Compound & Symmetry & Theory & Lowest plasmon energy for the electric field along the most conductive direction or averaged over directions [eV] \\
\hline
monoclinic ReOBr$_{2}$ & C2/m, monoclinic & r²SCAN, for the best-conducting or the mean polarisation & 4.39 \\